Within r2SCAN, Au$_2$Cu$_2$Mg$_2$ScZr (P$\bar{4}$m2) is found to have an E$_{form}$ of -0.46 eV atom⁻¹. Within MS-B86bl, Ba2In6BiSb (Amm2) (remark: doubtful: it includes the strain energy of another functional's geometry) is found to have an E$_{form}$ of -0.38 eV atom⁻¹. Within HSE06, C4Nb7Mo (P3m1) is found to have an E$_{form}$ of -0.60 eV atom⁻¹. Zr2Mo2C3Si (Imm2) was studied in BEEF-vdW (remark: doubtful: it includes the strain energy of another functional's geometry), where its E$_{form}$ equals -0.09 eV atom⁻¹. ordered Zr$_{0.5}$Ti$_{0.5}$Ni$_3$ (Cmmm) was studied in r2SCAN, where its E$_{form}$ equals -0.37 eV atom⁻¹. Within PET-OMAD-S+D3(BJ) (machine-learned potential), BrI$_2$Sc (Cm) is found to have an E$_{form}$ of -1.48 eV atom⁻¹. AlAs$_5$B$_4$ (R3m) was studied in TM, where its E$_{form}$ equals 0.04 eV atom⁻¹. Mg$_3$CuAg$_2$ intermetallic (P4/mmm) was studied in MS-PBEl, where its E$_{form}$ equals -0.22 eV atom⁻¹.